Calculated properties

Formula; Case; Method; Remark; Result
Mo(110) (bare) versus SiOCH, represented by methylated amorphous SiO2 with 2.8 Si–CH3 and 1.4 OH per nm²; "initial uptake of bis(ethylcyclopentadienyl)ruthenium after the inhibitor ethanol (100 Pa; a layer with a one-molecule gap in each cell wherever it stays), p_precursor = 10 Pa"; transition-state theory on optB88-vdW//r2SCAN+rVV10 (no better than guessing on published processes); "r2SCAN+rVV10 missed its lab check on sticking probabilities; first steps on ideal surfaces, not a film's selectivity; one patch of a glass that a learned potential made; the limits are for a further step that takes 1 s or no time; the slab may have a lower form; this approach missed its lab check on selectivity; uptake on Mo(110) is rough; uptake on SiOCH is rough"; "lower limit of log10 of the uptake rate on Mo(110) over that on SiOCH (150 °C) 6.3; upper limit of log10 of the uptake rate on Mo(110) over that on SiOCH (150 °C) 10.0"
bare cubic TaN(100), distorted; "surface Ta atom (bonded to 5 N, and to O of the adsorbate; 0.5 Å below the adsorbate-free surface's top heavy atom; one of 2 alike) beside intact adsorbed O2, coverage 0.65 per nm²"; r2SCAN ΔSCF on r2SCAN+rVV10 geometries; "its lab check passed, but had no case like this; the thin slab distorts; the surface is metastable, as it has a lower form; the slab is probably too thin, so it may be 0.4 eV off; its calibration, in a metal, may not carry over; at best metastable, as a reacted form is lower"; core-level Ta 4f7/2 binding energy (from the Fermi level, calibrated to one measured line) 23.93 eV